## rhombohedral RbYS₂ (R3̄m)
r2SCAN+rVV10 results
hole eff. mass (ab plane): 0.64 m₀
hole effective mass along c: 4.4 m₀